First-principles data

At the r²SCAN on r²SCAN+rVV10 geometries level, 2H-MoTe2 (P63/mmc) with Nb on 12.5% of the Mo sites (1.6×10²¹ cm⁻³) (bulk layered crystal, periodic array of neutral dopants, at the undoped r2SCAN+rVV10 lattice, no spin-orbit coupling) (remark: not checked against measurements) shows a Fermi level below the valence band edge (undoped host with as many holes in rigid bands) of 0.226 eV and a density of states at the Fermi level (undoped host with as many holes in rigid bands) of 2.1e+22 per eV per cm³.
According to LAK on r²SCAN geometries, GaN (P63mc) with Mg on 6.25% of the Ga sites (2.7×10²¹ cm⁻³) (periodic array of neutral dopants, at the undoped r2SCAN lattice, no spin-orbit coupling) (remark: not checked against measurements; the Fermi level is uncertain) has a Fermi level below the valence band edge of 0.179 eV and a Fermi level below the conduction band edge of 2.961 eV.
According to HSE06 on r²SCAN geometries, In-substituted SiGe (F-43m, 3.12% In occupancy on the Si site, 7.3×10²⁰ cm⁻³) (ordered alloy, periodic array of neutral dopants, at the undoped r2SCAN lattice, no spin-orbit coupling) (remark: not checked against measurements) has a Fermi level below the valence band edge (undoped host with as many holes in rigid bands) of 0.291 eV and a density of states at the Fermi level (undoped host with as many holes in rigid bands) of 4e+21 per eV per cm³.
At the TASK on r²SCAN geometries level, SiGe:B (F-43m, [B] = 1.5×10²¹ cm⁻³, 6.25% of the Si sublattice) (ordered alloy, periodic array of neutral dopants, at the undoped r2SCAN lattice, no spin-orbit coupling) (remark: not checked against measurements) shows a Fermi level below the valence band edge of 0.503 eV and a Fermi level below the conduction band edge of 1.578 eV.
At the LAK on r²SCAN geometries level, Cd-substituted InP (F-43m, 1.56% Cd occupancy on the In site, 3.1×10²⁰ cm⁻³) (periodic array of neutral dopants, at the undoped r2SCAN+rVV10 lattice, no spin-orbit coupling) (remark: not checked against measurements) shows a Fermi level below the valence band edge (undoped host with as many holes in jellium) of 0.105 eV.
At the HSE06 on r²SCAN geometries level, Fd-3m Ge_(1−x)In_x with x = 1.56% (6.8×10²⁰ substitutional In atoms per cm³) (periodic array of neutral dopants, at the undoped r2SCAN lattice, no spin-orbit coupling, conduction band edge taken at L) (remark: not checked against measurements) shows a Fermi level below the valence band edge (undoped host with as many holes in rigid bands) of 0.322 eV and a density of states at the Fermi level (undoped host with as many holes in rigid bands) of 3.4e+21 per eV per cm³.
At the TASK on r²SCAN geometries level, Ge (Fd-3m) with Ga on 0.781% of the Ge sites (3.4×10²⁰ cm⁻³) (periodic array of neutral dopants, at the undoped r2SCAN lattice, no spin-orbit coupling, conduction band edge taken at L) (remark: not checked against measurements) shows a Fermi level below the valence band edge of 0.233 eV and a Fermi level below the conduction band edge of 0.994 eV.
At the TASK on r²SCAN geometries level, Mg-substituted GaAs (F-43m, 3.12% Mg occupancy on the Ga site, 6.9×10²⁰ cm⁻³) (periodic array of neutral dopants, at the undoped r2SCAN lattice, no spin-orbit coupling) (remark: not checked against measurements) shows a Fermi level below the valence band edge (undoped host with as many holes in jellium) of 0.235 eV.